Simulation summary

1. Ba2FeO6Sb (space group Fm-3m): HSE maximum local magnetic moment 4.06 μB, saturation magnetic polarisation J_s 0.00 T, energetic preference for ferromagnetism over the lowest-lying alternative ordering -39 meV per magnetic atom
2. Cl7MoTc (space group C2/m): r²SCAN+rVV10 volume 23.2 A^3/atom
3. CaKOs4P4 (space group Cmmm): r²SCAN+rVV10 calculated energy gap 0.00 eV
4. C2CrSc (space group P63/mmc), nonmagnetic calculation: r²SCAN volume 10.2 A^3/atom
5. NPRuU (space group P4/nmm): r²SCAN volume 15.4 A^3/atom
6. CsO4SrTa (space group Cmcm): HSE calculated energy gap 4.43 eV
7. HgO2Tl2 (space group Cmce): HSE calculated energy gap 1.87 eV
8. GeLiLuO4 (space group P2/c): r²SCAN formation energy per atom -2.60 eV atom⁻¹
9. GeI3Tl (space group R3m): r²SCAN formation energy per atom -0.45 eV atom⁻¹
10. Hg3O6W (space group R-3): r²SCAN volume 30.5 A^3/atom
11. AgCuF6Rb2 (space group I4/mmm): r²SCAN net magnetic moment μ 0.00 μB/atom
12. HNi3Pt (space group Pm-3m): r²SCAN volume 9.8 A^3/atom